According to DFT (r2SCAN), a single H substituting for one O in amorphous In–Ge oxide of composition In:Ge = 5:1 (0 charge state, H coordinated by three In (1.93, 2.35, 2.38 Å) and 2.81 Å from the closest O) (remark: a learned potential made the glass) has a Bader charge of H of -0.50 e.

At the r²SCAN (VASP) level, H in an interstitial site at the intrinsic (111) stacking fault in C in No. 227 (q = +1) (remark: a relaxation didn't converge) shows a Bader charge of H at the lowest-energy site in the fault of -0.1 e, a distance from H to its nearest C neighbour at the most energetically favourable site in the fault of 1.132 Å, a net atomic charge of H from Bader analysis, far from the fault of -0.1 e and a shortest nearest-neighbour distance d(H–C) at a site remote from the fault of 1.131 Å.

At the DFT (r2SCAN) level, decohesion at a (100) layer of interstitial hydrogen atoms in Mo in No. 229 (H coverage 5.03 atoms nm⁻² or 1 per 2 primitive 1×1 cells, no net cell charge, cleavage through a 1.58 Å interlayer gap, H on the relaxed free surface after separation) (remark: r2SCAN probably overstates the clean faces' magnetism) shows a Bader charge on H of -0.47 e, a d_min(H-Mo) of 1.911 Å and a signed perpendicular distance Δz of H above the outermost atom of the host of 1.43 Å.